CoPS (cobalt phosphosulphide) in P2₁3, #198 was studied in r²SCAN, where its formation enthalpy equals -0.62 eV atom⁻¹. CdZn₄S₃Se₂ in R3m, #160 was studied in PBEsol, where its formation enthalpy equals -0.70 eV atom⁻¹. LaSi₂Al₂ in I4/mmm, #139 was studied in LDA, where its DOS within ~0.2 eV of EF equals 0.527 states/eV per atom. Within HISS, CuIn₃Sb₂Te₂ in P-4m2, #115 is found to have a cell volume per atom of 32.3 A^3/atom. Within r2SCAN+rVV10, ZrW₂S₅Se in Cm, #8 (+0.75% biaxial strain in the (001) plane) is found to have an a-axis lattice constant of 13.62 Å, a unit cell dimension b of 3.363 Å, a c-axis lattice parameter of 8.586 Å, a density of 6.288 g/cm³, a mean nearest-neighbour distance of 2.458 Å and a distance from tungsten to the closest atom in its first coordination shell of 2.384 Å. Within LDA, Na₂SrSbH in P4/mmm, #123 is found to have a cell volume per atom of 22.4 A^3/atom. rock-salt InSe in Fm-3m (+1% uniaxial strain along [001]) was studied in PBEsol, where its wavenumber of the lowest-lying optical phonon at the Brillouin zone centre (negative if imaginary) equals 86.26 cm^-1. TiNb₃B₄ in Pmm2, #25 was studied in PBEsol, where its formation enthalpy equals -0.87 eV atom⁻¹. Zr4AgCu in P4/mmm was studied in EAM (force field) (remark: doubtful: it relaxed to a cell whose proportions differ from the given one's by over 8%), where its wavenumber of the lowest-lying optical phonon at the Brillouin zone centre (negative if imaginary) equals 85.64 cm^-1. CdSc3N in Pm-3m was studied in WC (remark: doubtful: it includes the strain energy of another functional's geometry), where its formation enthalpy equals -1.20 eV atom⁻¹. Al₇P₂As₃Sb₂ in R3m, #160 was studied in PET-MAD-S 1.6 (machine-learned potential), where its cell volume per atom equals 24.0 A^3/atom. BaPdInSn in R3m, #160 was studied in PBEsol, where its bulk modulus K equals 51 GPa.